First-principles data

DFT (PBEsol) gives Na2 Ni1 O3 (C2/m, monoclinic) (in the Na2PdO3 lattice) an elastic Debye temperature of 534.9 K. DFT (PBEsol) predicts that K1 N5 O2 Si1 (P21/c, monoclinic) has an elastic Debye temperature of 294.2 K. DFT (PBEsol) predicts that Br1 O6 Rh1 Sr1 (P312, trigonal) has an elastic Debye temperature of 432.9 K. DFT (PBEsol) gives Br4 Cl2 Li1 Rb1 Te1 (C2, monoclinic) an elastic Debye temperature of 121.4 K. DFT-LDA gives B2 plutonium monoselenide an elastic Debye temperature of 232.7 K. PET-OMAD-S (machine-learned potential) gives B8AsP3Sb4 (C2) an elastic Debye temperature of 568.6 K. MACE-MPA-0 (machine-learned potential) predicts that In5PAs4 (Imm2) has an elastic Debye temperature of 225.0 K. DFT (PBEsol) predicts that ordered In0.8Al0.2P0.6Sb0.4 (I-4m2, tetragonal) has an elastic Debye temperature of 263.1 K. DFT (PBEsol) gives ordered YSc0.5Al0.5N2 (C2/m, monoclinic) an elastic Debye temperature of 672.6 K. r2SCAN meta-GGA gives ScZrTaO6 (P-31c) an elastic Debye temperature of 551.2 K. DFT (PBEsol) gives O4 Pt1 Zr1 (I41md, tetragonal) an elastic Debye temperature of 442.7 K. HSE06+D3 predicts that O1 Se2 (C2, monoclinic) (remark: doubtful: it relaxed to a cell whose proportions differ from the given one's by over 8%) has an elastic Debye temperature of 180.1 K.